| formula | system | functional | Rh 3d5/2 core-level binding energy relative to E_F (calibrated against one experimental peak) [eV] | ΔE_B(Rh 3d5/2) relative to the substrate line [eV] |
|---|---|---|---|---|
| bare Rh(111) | surface Rh atom (bonded to 9 Rh, and to C of the adsorbate; 0.1 Å above the adsorbate-free surface's top heavy atom) beside intact adsorbed acetone, coverage 1.01 per nm² | RPBE ΔSCF on r2SCAN+rVV10 geometries | 306.96 | -0.26 |